low-cristobalite SiO<sub>2</sub>(101) (single-silanol coverage: 4.9 nm⁻²), band of the Si-O stretch of O bonded to Hf and Si (mixed with the Hf-O stretch of O bonded to Hf and Si; one mode per cell) at the reacting site after the step O-Hf(NEtMe)(OH)2* + H2O → O-Hf(OH)3* + HNEtMe (earlier: Hf(NEtMe)4 binds at O-H and loses NEtMe as HNEtMe, then H2O replaces the grafted group's NEtMe with OH, releasing HNEtMe (twice)), cell area 1.6 nm²
functional: rev-vdW-DF2
remark: not checked against measurements; the product may have lower forms
IR intensity per cell with the field normal to the surface: 330 km/mol